{"formula": "Co7Ge4", "sg": "P-6m2", "xc": "r²SCAN", "electronic DOS in a window of about ±0.4 eV centered on the Fermi energy [states/eV per atom]": 0.896, "spin polarisation near the Fermi level [%]": -46.86, "highest spin moment of any atom [Bohr magnetons]": 1.616}
{"formula": "AgCu2O4", "sg": "P-1", "xc": "PBEsol", "electronic DOS in a window of about ±0.4 eV centered on the Fermi energy [states/eV per atom]": 0.460}
{"formula": "Ta3W13", "sg": "Amm2", "xc": "HSE06", "electronic DOS in a window of about ±0.4 eV centered on the Fermi energy [states/eV per atom]": 0.302}
{"formula": "Sc4As2SeS", "sg": "P2/m", "case": "neutral scandium monovacancy (V_Sc) (next to 3 As, 2 S and 1 Se), 32-atom simulation cell", "xc": "BEEF-vdW", "electronic DOS in a window of about ±0.4 eV centered on the Fermi energy [states/eV per atom]": 0.337}
{"formula": "TaNb7N5", "sg": "Amm2", "case": "neutral hydrogen at an interstitial site (H_i), 26-atom simulation cell", "xc": "optPBE-vdW", "electronic DOS in a window of about ±0.4 eV centered on the Fermi energy [states/eV per atom]": 0.542}
{"formula": "CaLaPt4", "sg": "F-43m", "xc": "MS1", "electronic DOS in a window of about ±0.4 eV centered on the Fermi energy [states/eV per atom]": 0.579}
{"formula": "Ta2Mn3Ge", "sg": "R-3m", "case": "neutral germanium monovacancy (V_Ge), 24-atom simulation cell", "xc": "MGGAC", "electronic DOS in a window of about ±0.4 eV centered on the Fermi energy [states/eV per atom]": 0.839, "spin polarisation near the Fermi level [%]": -9.67, "net μ_spin per cell [Bohr magnetons]": 22.97, "highest spin moment of any atom [Bohr magnetons]": 2.732}
{"formula": "Sc5Se4S", "sg": "I4/m", "case": "neutral scandium monovacancy (V_Sc) (next to 2 S and 4 Se), 30-atom simulation cell", "xc": "LDA", "remark": "doubtful: the average over energy may be far from the value at the Fermi level itself, and can even change the other way", "electronic DOS in a window of about ±0.4 eV centered on the Fermi energy [states/eV per atom]": 0.534}